First-principles data

RPBE//rev-vdW-DF2 predicts that RuO4 adsorbed on O-precovered Ru(10-15) with 8.9 O atoms per nm² (1.35 nm² surface supercell) (remark: the same calculation in rev-vdW-DF2 missed its lab check on clean surfaces; the layer rearranges into a higher form than its reference, and a lower one may exist; the search may have missed a lower arrangement of the layer) has an adsorption energy (negative values indicate binding) of -1.54 eV.
HSE06-D3//r2SCAN+rVV10 gives NH3 on AlN(0001) with the top Al atoms 75% OH- and 25% H2O-covered (molecular adsorption, coverage 1.00 nm⁻²) (remark: not checked against measurements; the slab has an unscreened polarization field; the surface is metastable, as it has a lower form; at best metastable, as a reacted form is lower in r2SCAN+rVV10) an E_ads (negative for stable adsorption) of -0.48 eV.